Calculated properties

Task: estimate the HSE06 result for MgMnO₁₂V₄ in No. 5.
Answer: calculated Eg^dir 2.87 eV

Task: estimate the r2SCAN result for AgInMgSn in No. 8.
Answer: CIE L* 86, a* -2, CIELAB b* -1 and C* value in CIELAB color space 2